DFT-r2SCAN run on NbCrB (Pnma, No. 62) finished: size of the Cr NMR quadrupolar coupling CQ = 10.8 MHz, highest ν_NQR(Cr) = 5.49 MHz, Vzz(B) = -0.15 ×10²¹ V/m², η of the EFG at B = 0.52, size of the B NMR quadrupolar coupling CQ = 0.143 MHz, highest ν_NQR(B) = 0.075 MHz
r²SCAN+rVV10 run on La4P2TeSe (P2/m, No. 10) finished: real part of the relative permittivity at 633 nm = 5.5, dielectric loss factor ε″ at 633 nm wavelength = 1.2
DFT-r2SCAN run on PrLuO3 perovskite finished: elastic tensor component C11 = 289 GPa, elastic tensor component C12 = 109 GPa, elastic tensor component C13 = 121 GPa, elastic tensor component C22 = 216 GPa, elastic tensor component C23 = 104 GPa, elastic tensor component C33 = 264 GPa
DFT-r2SCAN run on La3Ag4Au4 (Immm, No. 71) finished: cell volume per atom = 23.5 Å³/atom
DFT-r2SCAN run on Y3Sc2Cu3 (Immm) finished: Vzz(Sc) = 3.34 ×10²¹ V/m², η of the EFG at Sc = 0.28, size of the Sc NMR quadrupolar coupling CQ = 17.8 MHz, highest ν_NQR(Sc) = 3.78 MHz
DFT-r2SCAN run on BaLa2Mg9 (R-3m) finished: D(EF) = 0.80 per eV per atom
DFT-r2SCAN run on Ca3Pd4Sb2 (C2/m, No. 12) finished: reflectivity (450 nm) = 39 %, reflectivity (550 nm) = 47 %, reflectivity (633 nm) = 55 %, reflectivity (650 nm) = 55 %
r²SCAN+U run on K4PbNp3O12 (Im-3m, No. 229) finished: distance between the nearest neptunium and oxygen atoms = 1.91 Å, distance between the nearest lead and oxygen atoms = 2.42 Å, distance between the nearest potassium and oxygen atoms = 3.06 Å
r²SCAN+U run on Rb3BaNi2F9 (P-3m1, No. 164) finished: ΔEf = -2.94 eV per atom
r²SCAN+rVV10 shifted to the HSE06 gap run on Ba3SnTe4 (P4/mmm) finished: RI at 589 nm (polarization ⊥ c) = 2.44, refractive index nc at 589 nm = 3.14
DFT-r2SCAN run on BaMo2O5(SeO3)2 (Cmc2_1, No. 36) finished: hole effective mass along the c axis = 3.7 m_0, mh* (∥ b) = 8.5 m_0, mh* (∥ a) = 22 m_0
r²SCAN+rVV10 run on Ti4OS8Cl6 (C2/c, No. 15) finished: distance between the nearest titanium and oxygen atoms = 2.01 Å, shortest S–S bond length = 2.04 Å, distance between the nearest titanium and chlorine atoms = 2.21 Å
r²SCAN+rVV10 run on LaMg3Bi3 (R-3, No. 148) finished: number of electrons in occupied 5d states per La atom = 2.0, number of electrons in occupied 4f states per La atom = 0.2, DOS-weighted average of E − E_VBM over occupied La 4f states = -1.05 eV, number of electrons in occupied 6s states per Bi atom = 1.8, DOS-weighted average of E − E_VBM over occupied Bi 6s states = -10.48 eV, number of electrons in occupied 6p states per Bi atom = 4.4
r²SCAN+U shifted to the HSE06 gap run on SrCo(PO4)2 (P-1) finished: RI at 589 nm (51° from the c axis) = 1.39, RI at 589 nm (42° from the c axis) = 2.13, refractive index at 589 nm in a direction 32° from the a axis = 1.89
DFT-r2SCAN run on hcp yttrium finished: L* value = 78, CIELAB red-green coordinate a* = 0.00, CIE b* = -1, CIELAB chroma C* = 1
DFT-r2SCAN run on LaRh2IrAl4 (R-3m), 193Ir Mössbauer spectrum finished: Ir Mössbauer isomer shift with respect to iridium metal = -0.27 mm/s
DFT-r2SCAN run on Na2U2HfS6 (C2/m, No. 12) finished: average atomic basin volume of sodium from Bader analysis = 9.6 Å^3, average atomic basin volume of uranium from Bader analysis = 20.9 Å^3, average atomic basin volume of hafnium from Bader analysis = 12.8 Å^3, average atomic basin volume of sulfur from Bader analysis = 32.4 Å^3
DFT-r2SCAN run on CsZnGaF6 (Imma, No. 74) finished: cell volume per atom = 15.3 Å³/atom
r²SCAN + spin-orbit coupling run on NaAgSnBr4 (Imma) finished: hole-band spin splitting = 0.00 meV, valence-band linear Rashba/Dresselhaus spin-splitting coefficient = 0.00 eV Å, spin splitting ΔCB = 0.00 meV, coefficient α of the linear-in-k spin splitting in the conduction band = 0.00 eV Å
DFT-r2SCAN run on V12PdGa3 (Pmmm, No. 47) finished: average atomic basin volume of vanadium from Bader analysis = 12.2 Å^3, average atomic basin volume of palladium from Bader analysis = 20.1 Å^3, average atomic basin volume of gallium from Bader analysis = 17.4 Å^3
r²SCAN+rVV10 run on Ag2SnTe3 (Fdd2, No. 43) finished: rigidity modulus = 11.9 GPa, Young's modulus of elasticity = 32.7 GPa, negative ratio of transverse to axial strain = 0.37, mass density = 6.04 g/cm³, B = 42.0 GPa, A^U = 1.1
r²SCAN+rVV10 shifted to the HSE06 gap run on CsGdS2 (R-3m, No. 166) finished: RI at 589 nm (polarization ⊥ c) = 2.33, refractive index nc at 589 nm = 2.24
DFT-r2SCAN run on LaRuZn11 (C2/m, No. 12), 99Ru Mössbauer spectroscopy finished: Ru Mössbauer isomer shift with respect to ruthenium metal = -0.44 mm/s, e²qQ for Ru = 0.16 mm/s, Vzz(Ru) = 2.12 ×10²¹ V/m², η of the EFG at Ru = 0.12
DFT-r2SCAN run on Ca3Ni2PdPt6 (R-3m, No. 166) finished: DOS at the Fermi level (SOC included) = 0.47 per eV per atom
r²SCAN+rVV10 run on NbBi2 (I4/mcm) finished: orbital-resolved DOS at EF for Nb 4d (eV⁻¹ per Nb atom) = 1.29, orbital-resolved DOS at EF for Bi 6s (eV⁻¹ per Bi atom) = 0.073, orbital-resolved DOS at EF for Bi 6p (eV⁻¹ per Bi atom) = 0.26
DFT-r2SCAN run on TmMoO4F (P2_1/c, No. 14) (remark: 4f levels left out) finished: distance to the convex hull = 0.0 meV per atom, mass density = 6.15 g/cm³
DFT-r2SCAN run on Mg8Pt2Ga (C2/m, No. 12) finished: plasma energy ħω_p = 5.00 eV, rms band velocity at the Fermi level = 7.89 ×10⁵ m/s, figure of merit ρ0λ = 16.6 ×10⁻¹⁶ Ω m², minimum plasma frequency = 4.22 eV, maximum Drude plasma frequency = 5.38 eV, ρ × λ (best axis) = 14.0 ×10⁻¹⁶ Ω m²
DFT-r2SCAN run on HfNb3O6 (R-3, No. 148) finished: in-plane electron effective mass m*ab = 5.6 m_0, electron effective mass along the c axis = 5.1 m_0
r²SCAN shifted to the HSE06 gap + spin-orbit coupling run on Ba2CdUO6 (Fm-3m, No. 225) finished: photon energy at which the direct absorption coefficient reaches 10 μm⁻¹ = 5.49 eV, α_dir(589 nm) = 0.00 per μm, photovoltaic efficiency limit of a 0.5 μm film from direct optical transitions = 0.3 %
DFT-r2SCAN run on Sr3PtGa3 (C2/m, No. 12) finished: bulk modulus B = 42 GPa
r²SCAN+rVV10 run on C21H24O8S2 (P1, No. 1) finished: a-axis electron effective mass = 1.7 m_0, electron effective mass at 7° from the normal to the ac plane = 32 m_0
r²SCAN+U run on titanium(III) oxyfluoride (P4_12_12, No. 92) finished: magnetic polarization J = 0.33 T